According to r2SCAN, orthorhombic SnMnCuS4 [Imma] has a density of states at the Fermi level of 0.29 per eV per atom.
At the r2SCAN level, monoclinic Zr4Sc2Ge3C3 [C2/c] shows a density of states at the Fermi level of 0.25 per eV per atom.
According to r2SCAN, CaNiNb2N4 [Cmcm] has a density of states at the Fermi level of 0.31 per eV per atom.
At the r2SCAN level, hexagonal La15Ge9O [P63mc] shows a density of states at the Fermi level of 0.58 per eV per atom.
According to r2SCAN, hexagonal InAg [P-6m2] has a density of states at the Fermi level of 0.27 per eV per atom.
According to r2SCAN, YRhSi3 [Cmmm] has a density of states at the Fermi level of 0.43 per eV per atom.
At the r2SCAN level, rhombohedral Cu3SrS3 [R-3] shows a density of states at the Fermi level of 0.59 per eV per atom.
According to r2SCAN, cubic Mn2CuS4 [Fd-3m] has a density of states at the Fermi level of 0.37 per eV per atom.
At the r2SCAN level, Sc2Cu3Ga4 [Cmce] shows a density of states at the Fermi level of 0.54 per eV per atom.
At the r2SCAN level, La4YGa5 [P4/mmm] shows a density of states at the Fermi level of 0.45 per eV per atom.
At the r2SCAN level, orthorhombic Zn3Ir [Pmmn] shows a density of states at the Fermi level of 0.33 per eV per atom.
According to r2SCAN, Sc5RhAu4 [P4/mmm] has a density of states at the Fermi level of 0.60 per eV per atom.
According to r2SCAN, rhombohedral CuPd2La [R-3m] has a density of states at the Fermi level of 0.44 per eV per atom.
At the r2SCAN level, Ta5WAs2 [Immm] shows a density of states at the Fermi level of 0.63 per eV per atom.
According to r2SCAN, HfMnRh6 [P4/mmm] has a density of states at the Fermi level of 0.88 per eV per atom.
According to r2SCAN, hexagonal SnAgEr [P63mc] has a density of states at the Fermi level of 0.12 per eV per atom.
At the r2SCAN level, orthorhombic Ga3Au2Mg8 [Cmmm] shows a density of states at the Fermi level of 0.33 per eV per atom.
According to r2SCAN, monoclinic PdNi3TiHf2As4 [Pm] has a density of states at the Fermi level of 0.11 per eV per atom.
At the r2SCAN level, Sn3Ge [P-4m2] shows a density of states at the Fermi level of 0.042 per eV per atom.
At the r2SCAN level, hexagonal Sn2Ga3CoY3 [P-62m] shows a density of states at the Fermi level of 0.34 per eV per atom.
At the r2SCAN level, orthorhombic Ir2RhCr [Ama2] shows a density of states at the Fermi level of 0.85 per eV per atom.
According to r²SCAN+rVV10, Y5CuTe4 [I4/m] has a density of states at the Fermi level of 0.32 per eV per atom.
According to r2SCAN, WGe2 [I4/mmm] has a density of states at the Fermi level of 0.19 per eV per atom.
At the r2SCAN level, Ni5ZnGa2 [I4/mmm] shows a density of states at the Fermi level of 0.52 per eV per atom.
At the r2SCAN level, orthorhombic Ru5Nb2HfB2 [Cmmm] shows a density of states at the Fermi level of 0.23 per eV per atom.
At the r2SCAN level, tetragonal Sn6InCo4 [I-42m] shows a density of states at the Fermi level of 0.45 per eV per atom.
According to r2SCAN, tetragonal GaNi14Si [P4/mmm] has a density of states at the Fermi level of 1.17 per eV per atom.
According to r2SCAN, monoclinic Zn11AuBa [C2/m] has a density of states at the Fermi level of 0.32 per eV per atom.
At the r2SCAN level, Mg6RhCu2 [P-3m1] shows a density of states at the Fermi level of 0.36 per eV per atom.
According to r2SCAN, monoclinic AuPd [P2/m] has a density of states at the Fermi level of 0.60 per eV per atom.
At the r2SCAN level, hexagonal Ag3Pd2Ba [P6/mmm] shows a density of states at the Fermi level of 0.28 per eV per atom.
According to r²SCAN+rVV10, NbSe3 [P21/m] has a density of states at the Fermi level of 0.18 per eV per atom.